Computed values

At the r²SCAN level, a neutral Sr-on-Ca antisite (site 3 of 3) in orthorhombic SrCa₃Ag₄ in Pmm2 (32-atom host supercell, chemical potentials taken from the elemental phases) shows a defect formation energy of 0.07 eV.
At the r²SCAN level, a neutral Co vacancy in ScIrCoB2 in I-4m2 (25-atom cell, from the pure elements) shows a defect formation energy of 1.96 eV.
According to DFT-LDA, a neutral Ga vacancy defect (site 1 of 2) in monoclinic Ga₃AlB₄N₈ in Cm (32-atom host supercell, chemical potentials taken from the elemental phases) (remark: doubtful: it includes the strain energy of another functional's geometry) has a defect formation energy of 5.95 eV.
At the HSE level, a neutral Te vacancy defect in tetragonal Zr₂SnSiTe₂ in P4̄m2 (24-atom host supercell, chemical potentials taken from the elemental phases) (remark: doubtful: it includes the strain energy of another functional's geometry) shows a defect formation energy of 3.33 eV.
At the DFT-LDA level, a neutral Y vacancy defect (next to 6 S) in trigonal Y₃SeS₂ in P3̄m1 (24-atom host supercell, chemical potentials taken from the elemental phases) (remark: doubtful: it includes the strain energy of another functional's geometry) shows a defect formation energy of 2.06 eV.
At the r2SCAN+SOC level, a neutral Pd vacancy defect (next to 12 Pd) in cubic CaPd₇ in Fm3̄m (Pd-rich limit, 32-atom supercell) shows a defect formation energy of 2.03 eV.
According to r2SCAN+rVV10, a neutral Mn vacancy defect in rhombohedral Mn₂Cr₃AlS₈ in R3̄m (28-atom host supercell, chemical potentials taken from the elemental phases) (remark: doubtful: it includes the strain energy of another functional's geometry) has a defect formation energy of 3.96 eV.
At the vdW-DF level, a neutral Bi vacancy defect in hexagonal Zr₁₀Ga₃Bi₃ in P6̄2m (32-atom host supercell, chemical potentials taken from the elemental phases) (remark: doubtful: it includes the strain energy of another functional's geometry) shows a defect formation energy of 1.82 eV.
At the DFT-LDA level, a neutral Cu-on-Ge antisite in hexagonal Cu₃Ge in P6₃/mmc (Cu-rich limit, 24-atom supercell) (remark: doubtful: it includes the strain energy of another functional's geometry) shows a defect formation energy of 0.17 eV.
According to PET-OMat-S (machine-learned potential), a neutral Si-on-Zn antisite in tetragonal CaAgZnSi₂ in I4̄m2 (25-atom host supercell, chemical potentials taken from the elemental phases) has a defect formation energy of 0.95 eV.
According to SevenNet-0 (machine-learned potential), a neutral Hf vacancy defect in cubic NaAu₃HfTe₄ in P4̄3m (36-atom host supercell, chemical potentials taken from the elemental phases) has a defect formation energy of 2.27 eV.
According to r²SCAN, a neutral P vacancy defect in monoclinic ZnPVO₅ in C2/c (32-atom host supercell, chemical potentials taken from the elemental phases) has a defect formation energy of 4.94 eV.
At the r2SCAN+rVV10 level, a neutral H interstitial in In3AlP3Sb in Cm (32-atom cell, from the pure elements) (remark: doubtful) shows a defect formation energy of 1.52 eV.
According to optB88-vdW, a neutral Ag vacancy defect in tetragonal Mg₂Y₃Ag in P4/mmm (24-atom host supercell, chemical potentials taken from the elemental phases) (remark: doubtful: it includes the strain energy of another functional's geometry) has a defect formation energy of 1.67 eV.
According to r2SCAN+D3(BJ), a neutral Sb-on-S antisite (site 3 of 3) in SbS in P-3m1 (36-atom cell, Sb-rich) has a defect formation energy of 1.07 eV.
At the r²SCAN level, a neutral Hf vacancy defect (site 1 of 2) in hexagonal Hf₃ZrNb₂N₆ in P6̄m2 (48-atom host supercell, chemical potentials taken from the elemental phases) shows a defect formation energy of 2.32 eV.
At the DFT-LDA level, a neutral Ni-on-Sn antisite in Ni7Sn in Fm-3m (32-atom cell, Sn-rich) (remark: doubtful: it includes the strain energy of another functional's geometry) shows a defect formation energy of 1.21 eV.
At the GGA-PBEsol level, the neutral H interstitial in tetragonal RuPt₄ in I4/m (Pt-rich limit, 30-atom supercell) shows a defect formation energy of 0.42 eV.
At the r²SCAN level, a neutral Hf vacancy in HfSiS in P4/nmm (24-atom cell, from the pure elements) (remark: doubtful) shows a defect formation energy of 4.34 eV.
At the MACE-MPA-0+D3(BJ) (machine-learned potential) level, a neutral Cd vacancy defect (site 4 of 5) in monoclinic Cd₅ZnS₃Se₃ in Cm (24-atom host supercell, chemical potentials taken from the elemental phases) shows a defect formation energy of 2.79 eV.
According to r²SCAN, a neutral Te vacancy defect (site 1 of 5) in trigonal Cd₄Hg₂SeTe₅ in P3m1 (36-atom host supercell, chemical potentials taken from the elemental phases) has a defect formation energy of 1.37 eV.
According to HSE, a neutral O vacancy (site 2 of 4) in MgCu2P2O8 in C2 (52-atom cell, from the pure elements) (remark: doubtful: it includes the strain energy of another functional's geometry) has a defect formation energy of 4.11 eV.
At the r²SCAN level, a neutral Sr vacancy (6-fold site) in Sr4NiO6 in R-3c (44-atom cell, from the pure elements) shows a defect formation energy of 7.73 eV.
At the PET-OMat-S (machine-learned potential) level, a neutral As self-interstitial in trigonal In₆N₅As in P31m (36-atom host supercell, chemical potentials taken from the elemental phases) shows a defect formation energy of 3.03 eV.
According to r²SCAN, a neutral Au self-interstitial in cubic CaAu₇ in Fm3̄m (Ca-rich limit, 32-atom supercell) (remark: doubtful) has a defect formation energy of 1.57 eV.
According to rVV10, a neutral Se-on-Te antisite (site 1 of 3) in triclinic Ga₈Te₃SeS₄ in P1 (32-atom host supercell, chemical potentials taken from the elemental phases) has a defect formation energy of -0.52 eV.
According to r²SCAN, the neutral H interstitial in tetragonal VW₂B₂ in P4/mbm (30-atom host supercell, chemical potentials taken from the elemental phases) has a defect formation energy of 0.95 eV.
According to r²SCAN, a neutral F vacancy defect (site 1 of 3) in triclinic MgAuF₅ in P1̄ (28-atom host supercell, chemical potentials taken from the elemental phases) (remark: doubtful: it includes the strain energy of another functional's geometry) has a defect formation energy of 3.35 eV.
At the rev-vdW-DF2 level, a neutral Pt vacancy in Pt2Pd5 in C2/m (28-atom cell, Pd-rich) (remark: doubtful: it includes the strain energy of another functional's geometry) shows a defect formation energy of 1.32 eV.
At the DFT-LDA level, a neutral Se vacancy defect (site 2 of 2) in a sheet of Zr₃Se₄Te₂ (27-atom host supercell, chemical potentials taken from the elemental phases) (remark: doubtful: it includes the strain energy of another functional's geometry) shows a defect formation energy of 2.89 eV.
At the PET-OMAD-S (machine-learned potential) level, a neutral Zr vacancy defect (site 1 of 3) in monoclinic HfZr₆N₇ in C2/m (28-atom host supercell, chemical potentials taken from the elemental phases) shows a defect formation energy of 3.45 eV.
According to HSE, a neutral Ga-on-Au antisite in SrAu2ZnGa in I-4m2 (25-atom cell, from the pure elements) (remark: doubtful: it includes the strain energy of another functional's geometry) has a defect formation energy of 0.17 eV.